First-principles data

compound; space group; method; shear modulus [GPa]; Young's modulus [GPa]
Rb2Ga2Se3; C2/m; r2SCAN+rVV10; 17; 43
Gd3ONSe2; C2/m; r2SCAN; 42; 107
Mn5Co; Cmmm; r2SCAN; 62; 153
Ta2Se2S; P2_1/m; r2SCAN; 53; 132